Calculated properties

PET-OMat-S (machine-learned potential) gives the lutetium gallium aluminum phosphide LuGa4AlP6 [P3m1] a lowest optical-branch frequency at the BZ center (negative for an imaginary mode) of 12.18 1/cm.